Simulation summary

Crystal  Symmetry  Case  Method  Cu atoms taken up per formula unit
orthorhombic aluminum tantalate  Pbcn  element: Cu  the filling of voids (a learned potential's choice of filling)  1